DFT results

m-phase HfO2 (P21/c), Ca dopant at 3.12% of cation sites, O vacancies at 1.56% (charge-compensating) and 1.56% (uncompensated) of O sites, relaxed lattice parameters and positions (zero stress), one Hf31CaO62 SQS, no configurational averaging by r²SCAN+rVV10 => mean net Bader charge of Ca 1.57 e, mean net Bader charge of Hf 2.68 e, mean net Bader charge of O -1.36 e